Calculated properties

binary-encounter-Bethe (BEB) theory on G0W0 levels//ωB97X-D3(BJ) run on gaseous TeHF, name: fluorohydridotellurium (remark: not checked against measurements) finished: total ionisation cross section σ_ion for 10 eV electrons = 0.240 Å², total ionisation cross section σ_ion for 12 eV electrons = 0.700 Å², total ionisation cross section σ_ion for 15 eV electrons = 1.47 Å², total ionisation cross section σ_ion for 20 eV electrons = 2.88 Å², total ionisation cross section σ_ion for 30 eV electrons = 4.79 Å², total ionisation cross section σ_ion for 50 eV electrons = 6.18 Å²
binary-encounter-Bethe (BEB) theory on G0W0 levels//ωB97X-D3(BJ) run on gaseous Pt(CO)2(PH3), name: dicarbonyl(phosphine)platinum (remark: not checked against measurements) finished: total ionisation cross section σ_ion for 10 eV electrons = 0.572 Å², total ionisation cross section σ_ion for 12 eV electrons = 1.78 Å², total ionisation cross section σ_ion for 15 eV electrons = 3.57 Å², total ionisation cross section σ_ion for 20 eV electrons = 7.40 Å², total ionisation cross section σ_ion for 30 eV electrons = 12.9 Å², total ionisation cross section σ_ion for 50 eV electrons = 17.3 Å²
binary-encounter-Bethe (BEB) theory on G0W0 levels//ωB97X-D3(BJ) run on gaseous ZnMe(StBu), name: (tert-butanethiolato)(methyl)zinc (remark: not checked against measurements) finished: total ionisation cross section σ_ion for 10 eV electrons = 0.389 Å², total ionisation cross section σ_ion for 12 eV electrons = 1.34 Å², total ionisation cross section σ_ion for 15 eV electrons = 3.75 Å², total ionisation cross section σ_ion for 20 eV electrons = 8.66 Å², total ionisation cross section σ_ion for 30 eV electrons = 15.6 Å², total ionisation cross section σ_ion for 50 eV electrons = 21.0 Å²
binary-encounter-Bethe (BEB) theory on Hartree-Fock orbitals with an ωB97M-V threshold run on gaseous WI5, name: tungsten pentaiodide (remark: not checked against measurements; its ionization threshold is unsure) finished: total ionisation cross section σ_ion for 10 eV electrons = 0.671 Å²
binary-encounter-Bethe (BEB) theory on G0W0 levels//ωB97X-D3(BJ) run on gaseous Rh(SiH3)(CO)3, name: tricarbonyl(silyl)rhodium (remark: not checked against measurements) finished: total ionisation cross section σ_ion for 10 eV electrons = 0.321 Å², total ionisation cross section σ_ion for 12 eV electrons = 1.34 Å², total ionisation cross section σ_ion for 15 eV electrons = 3.39 Å², total ionisation cross section σ_ion for 20 eV electrons = 7.20 Å², total ionisation cross section σ_ion for 30 eV electrons = 13.3 Å², total ionisation cross section σ_ion for 50 eV electrons = 18.2 Å²
binary-encounter-Bethe (BEB) theory on Hartree-Fock orbitals with an ωB97M-V threshold run on gaseous Pd(hfac), name: (hexafluoroacetylacetonato)palladium (remark: not checked against measurements; its ionization threshold is unsure) finished: total ionisation cross section σ_ion for 10 eV electrons = 0.0549 Å², total ionisation cross section σ_ion for 12 eV electrons = 0.450 Å², total ionisation cross section σ_ion for 15 eV electrons = 1.40 Å²
binary-encounter-Bethe (BEB) theory on G0W0 levels//ωB97X-D3(BJ) run on gaseous SnH3(OiPr), name: trihydrido(isopropoxo)tin (remark: not checked against measurements) finished: total ionisation cross section σ_ion for 10 eV electrons = 0.00841 Å², total ionisation cross section σ_ion for 12 eV electrons = 0.345 Å², total ionisation cross section σ_ion for 15 eV electrons = 2.07 Å², total ionisation cross section σ_ion for 20 eV electrons = 5.78 Å², total ionisation cross section σ_ion for 30 eV electrons = 11.0 Å², total ionisation cross section σ_ion for 50 eV electrons = 15.0 Å²
binary-encounter-Bethe (BEB) theory on Hartree-Fock orbitals with an ωB97M-V threshold run on gaseous MoEtCl4, name: tetrachloro(ethyl)molybdenum (remark: not checked against measurements) finished: total ionisation cross section σ_ion for 10 eV electrons = 0.0792 Å², total ionisation cross section σ_ion for 12 eV electrons = 0.285 Å², total ionisation cross section σ_ion for 15 eV electrons = 2.21 Å²
binary-encounter-Bethe (BEB) theory on Hartree-Fock orbitals with an ωB97M-V threshold run on gaseous Hf(NHtBu)(OMe)3, name: (tert-butylamido)trimethoxohafnium (remark: not checked against measurements) finished: total ionisation cross section σ_ion for 10 eV electrons = 0.364 Å², total ionisation cross section σ_ion for 12 eV electrons = 0.821 Å², total ionisation cross section σ_ion for 15 eV electrons = 3.10 Å², total ionisation cross section σ_ion for 20 eV electrons = 8.95 Å², total ionisation cross section σ_ion for 30 eV electrons = 18.4 Å², total ionisation cross section σ_ion for 50 eV electrons = 26.8 Å²
binary-encounter-Bethe (BEB) theory on G0W0 levels//ωB97X-D3(BJ) run on gaseous ZrCl3(NEtMe), name: trichloro(ethylmethylamido)zirconium (remark: not checked against measurements) finished: total ionisation cross section σ_ion for 10 eV electrons = 0.0627 Å², total ionisation cross section σ_ion for 12 eV electrons = 0.467 Å², total ionisation cross section σ_ion for 15 eV electrons = 3.54 Å², total ionisation cross section σ_ion for 20 eV electrons = 9.56 Å², total ionisation cross section σ_ion for 30 eV electrons = 17.8 Å², total ionisation cross section σ_ion for 50 eV electrons = 24.3 Å²
binary-encounter-Bethe (BEB) theory on G0W0 levels//ωB97X-D3(BJ) run on gaseous Ca(OH)2, name: dihydroxocalcium (remark: not checked against measurements) finished: total ionisation cross section σ_ion for 10 eV electrons = 0.00414 Å², total ionisation cross section σ_ion for 12 eV electrons = 0.680 Å², total ionisation cross section σ_ion for 15 eV electrons = 1.77 Å², total ionisation cross section σ_ion for 20 eV electrons = 3.51 Å², total ionisation cross section σ_ion for 30 eV electrons = 5.66 Å², total ionisation cross section σ_ion for 50 eV electrons = 7.46 Å²
binary-encounter-Bethe (BEB) theory on G0W0 levels//ωB97X-D3(BJ) run on gaseous RuCl2Br2, name: dibromodichlororuthenium (remark: not checked against measurements) finished: total ionisation cross section σ_ion for 10 eV electrons = 0.0959 Å², total ionisation cross section σ_ion for 12 eV electrons = 0.851 Å², total ionisation cross section σ_ion for 15 eV electrons = 3.79 Å², total ionisation cross section σ_ion for 20 eV electrons = 8.96 Å², total ionisation cross section σ_ion for 30 eV electrons = 15.3 Å², total ionisation cross section σ_ion for 50 eV electrons = 19.9 Å²